Calculated properties

| Compound | Space group | Functional | Result |
|---|---|---|---|
| Y7Ir2S2 | Imm2 | r²SCAN | ⟨V_Bader⟩(Y) 18.6 Å³; ⟨V_Bader⟩(Ir) 38.6 Å³; ⟨V_Bader⟩(S) 28.8 Å³ |
| V6NiAu | Pm-3, cubic | r²SCAN | ⟨V_Bader⟩(V) 11.7 Å³; ⟨V_Bader⟩(Ni) 16.6 Å³; ⟨V_Bader⟩(Au) 22.0 Å³ |
| LaTi11O20 | P-1, triclinic | r2SCAN+U | ⟨V_Bader⟩(La) 20.0 Å³; ⟨V_Bader⟩(Ti) 7.6 Å³; ⟨V_Bader⟩(O) 12.6 Å³ |
| C5H6AgN3O2 | Fdd2, orthorhombic | r2SCAN+rVV10 | ⟨V_Bader⟩(Ag) 23.5 Å³; ⟨V_Bader⟩(C) 7.7 Å³; ⟨V_Bader⟩(O) 15.6 Å³; ⟨V_Bader⟩(N) 13.4 Å³; ⟨V_Bader⟩(H) 5.7 Å³ |
| Mg2Ni3Rh | P6_3/mmc, hexagonal | r²SCAN | ⟨V_Bader⟩(Mg) 5.6 Å³; ⟨V_Bader⟩(Ni) 15.7 Å³; ⟨V_Bader⟩(Rh) 22.4 Å³ |
| HfZrTiNi2Pd2As4 | Pm | r²SCAN | ⟨V_Bader⟩(Hf) 13.8 Å³; ⟨V_Bader⟩(Zr) 13.5 Å³; ⟨V_Bader⟩(Ti) 10.6 Å³; ⟨V_Bader⟩(Ni) 12.7 Å³; ⟨V_Bader⟩(Pd) 18.2 Å³; ⟨V_Bader⟩(As) 20.8 Å³ |
| K2LiAlH6 | R-3m, rhombohedral | r²SCAN | ⟨V_Bader⟩(K) 19.5 Å³; ⟨V_Bader⟩(Li) 3.6 Å³; ⟨V_Bader⟩(Al) 4.6 Å³; ⟨V_Bader⟩(H) 12.3 Å³ |
| Ag4Zn5 | I4/mmm, tetragonal | r²SCAN | ⟨V_Bader⟩(Ag) 17.6 Å³; ⟨V_Bader⟩(Zn) 13.7 Å³ |
| SrAu3Zn2 | Cmcm, orthorhombic | r²SCAN | ⟨V_Bader⟩(Sr) 20.4 Å³; ⟨V_Bader⟩(Au) 25.6 Å³; ⟨V_Bader⟩(Zn) 13.9 Å³ |
| Gd3LuV4O16 | C222, orthorhombic | r²SCAN | ⟨V_Bader⟩(Gd) 13.8 Å³; ⟨V_Bader⟩(Lu) 11.6 Å³; ⟨V_Bader⟩(V) 7.4 Å³; ⟨V_Bader⟩(O) 15.1 Å³ |
| La2CuN | Cmcm | r²SCAN | ⟨V_Bader⟩(La) 23.4 Å³; ⟨V_Bader⟩(Cu) 21.8 Å³; ⟨V_Bader⟩(N) 17.0 Å³ |
| Ca2Au15Sb2 | R-3m, rhombohedral | r²SCAN | ⟨V_Bader⟩(Ca) 14.3 Å³; ⟨V_Bader⟩(Au) 20.6 Å³; ⟨V_Bader⟩(Sb) 24.6 Å³ |
| Dy2Ti3Si4 | P41212 | r²SCAN | ⟨V_Bader⟩(Dy) 16.3 Å³; ⟨V_Bader⟩(Ti) 11.6 Å³; ⟨V_Bader⟩(Si) 23.2 Å³ |
| V5Fe5Si6 | Amm2 | r²SCAN | ⟨V_Bader⟩(V) 10.8 Å³; ⟨V_Bader⟩(Fe) 11.1 Å³; ⟨V_Bader⟩(Si) 14.0 Å³ |
| K4La3YTe8 | R-3m, rhombohedral | r2SCAN+rVV10 | ⟨V_Bader⟩(K) 22.5 Å³; ⟨V_Bader⟩(La) 23.7 Å³; ⟨V_Bader⟩(Y) 17.0 Å³; ⟨V_Bader⟩(Te) 52.8 Å³ |
| ZnPt3O8 | R-3m, rhombohedral | r2SCAN+rVV10 | ⟨V_Bader⟩(Zn) 8.9 Å³; ⟨V_Bader⟩(Pt) 12.5 Å³; ⟨V_Bader⟩(O) 11.6 Å³ |
| ScNi6Ge4 | P-6m2, hexagonal | r²SCAN | ⟨V_Bader⟩(Sc) 11.1 Å³; ⟨V_Bader⟩(Ni) 12.2 Å³; ⟨V_Bader⟩(Ge) 14.8 Å³ |
| K2Cu2GeS4 | P2/c, monoclinic | r²SCAN | ⟨V_Bader⟩(K) 20.5 Å³; ⟨V_Bader⟩(Cu) 13.9 Å³; ⟨V_Bader⟩(Ge) 12.7 Å³; ⟨V_Bader⟩(S) 28.0 Å³ |
| La2NiRh4Sn3 | P-4m2 | r²SCAN | ⟨V_Bader⟩(La) 22.1 Å³; ⟨V_Bader⟩(Ni) 15.2 Å³; ⟨V_Bader⟩(Rh) 21.8 Å³; ⟨V_Bader⟩(Sn) 20.3 Å³ |
| ScTi3Zn4 | P4/mmm, tetragonal | r²SCAN | ⟨V_Bader⟩(Sc) 11.4 Å³; ⟨V_Bader⟩(Ti) 12.8 Å³; ⟨V_Bader⟩(Zn) 19.9 Å³ |
| K2NaLuF6 | Fm-3m, cubic | r²SCAN | ⟨V_Bader⟩(K) 20.8 Å³; ⟨V_Bader⟩(Na) 7.3 Å³; ⟨V_Bader⟩(Lu) 11.4 Å³; ⟨V_Bader⟩(F) 16.9 Å³ |
| Ta2NiRu5B2 | P4/mbm, tetragonal | r²SCAN | ⟨V_Bader⟩(Ta) 12.6 Å³; ⟨V_Bader⟩(Ni) 10.8 Å³; ⟨V_Bader⟩(Ru) 15.0 Å³; ⟨V_Bader⟩(B) 7.1 Å³ |
| UFe2Si2 | I4/mmm, tetragonal | r²SCAN | ⟨V_Bader⟩(U) 19.9 Å³; ⟨V_Bader⟩(Fe) 12.9 Å³; ⟨V_Bader⟩(Si) 16.2 Å³ |
| TmCuW2O8 | P2/c, monoclinic | r²SCAN | ⟨V_Bader⟩(Tm) 12.2 Å³; ⟨V_Bader⟩(Cu) 10.9 Å³; ⟨V_Bader⟩(W) 9.1 Å³; ⟨V_Bader⟩(O) 12.7 Å³ |
| Pt2TeSe3 | C2/m, monoclinic | r2SCAN+rVV10 | ⟨V_Bader⟩(Pt) 18.4 Å³; ⟨V_Bader⟩(Te) 28.9 Å³; ⟨V_Bader⟩(Se) 26.6 Å³ |
| VFeAs2 | Pmn2_1, orthorhombic | r²SCAN | ⟨V_Bader⟩(V) 10.1 Å³; ⟨V_Bader⟩(Fe) 11.4 Å³; ⟨V_Bader⟩(As) 19.1 Å³ |
| Pd3SbO8 | R-3m, rhombohedral | r²SCAN | ⟨V_Bader⟩(Pd) 12.0 Å³; ⟨V_Bader⟩(Sb) 9.7 Å³; ⟨V_Bader⟩(O) 14.5 Å³ |
| h-YFeO3 | P6_3/mmc, hexagonal | r2SCAN+U | ⟨V_Bader⟩(Y) 12.0 Å³; ⟨V_Bader⟩(Fe) 9.1 Å³; ⟨V_Bader⟩(O) 14.0 Å³ |
| PrMoO4Cl | P2_1/c, monoclinic | r²SCAN | ⟨V_Bader⟩(Pr) 17.2 Å³; ⟨V_Bader⟩(Mo) 9.8 Å³; ⟨V_Bader⟩(O) 14.1 Å³; ⟨V_Bader⟩(Cl) 27.4 Å³ |
| Gd2(CN2)3 | R-3c, rhombohedral | r²SCAN | ⟨V_Bader⟩(Gd) 16.0 Å³; ⟨V_Bader⟩(C) 7.1 Å³; ⟨V_Bader⟩(N) 19.9 Å³ |
| Y5Au2Sn | I4/mcm, tetragonal | r²SCAN | ⟨V_Bader⟩(Y) 18.9 Å³; ⟨V_Bader⟩(Au) 35.3 Å³; ⟨V_Bader⟩(Sn) 45.6 Å³ |
| La8RuAg2N | P-1 | r²SCAN | ⟨V_Bader⟩(La) 30.5 Å³; ⟨V_Bader⟩(Ru) 35.2 Å³; ⟨V_Bader⟩(Ag) 33.0 Å³; ⟨V_Bader⟩(N) 15.2 Å³ |